bare Cu(100) substrate, ordered monolayer of the thiol C7H8S (R-SH → RS* + ½ H2, R = benzyl), 5.26 molecules per nm², 2 per cell by r²SCAN+rVV10 on rev-vdW-DF2 geometries (remark: not checked against measurements) → work function Φ of the uncoated substrate 4.66 eV
bare Al(111) substrate, ordered monolayer of the phosphonic acid C4H11O3P (R-PO(OH)2 → RPO3H* + ½ H2, R = butyl), 4.84 molecules per nm², 1 per cell by rev-vdW-DF2 (remark: not checked against measurements) → work function Φ of the uncoated substrate 4.30 eV
bare Rh(111) substrate, ordered monolayer of the thiol C11H22S (R-SH → RS* + ½ H2, R = undec-10-enyl), 5.36 molecules per nm², 1 per cell by optB88-vdW on rev-vdW-DF2 geometries (remark: not checked against measurements; noisy by about 0.05 eV) → work function Φ of the uncoated substrate 5.47 eV
bare Ag(111) substrate, ordered monolayer of the thiol C12H23F3S (R-SH → RS* + ½ H2, R = 12,12,12-trifluorododecyl), 3.97 molecules per nm², 2 per cell by rev-vdW-DF2 (remark: not checked against measurements) → work function Φ of the uncoated substrate 4.80 eV